Calculated properties

gaseous ScMe, name: methylscandium by ωB97M-V//ωB97X-D3(BJ) (remark: spin-contaminated) -> ground-state spin multiplicity 1
Cs adatom on porous free-standing graphene lacking one six-atom ring, the 6 dangling-bond edge atoms each capped by one F, where it lands by r2SCAN+rVV10 -> Bader charge of Cs 0.94 e, shortest Cs-F distance 2.95 Å, shortest Cs-C distance 3.37 Å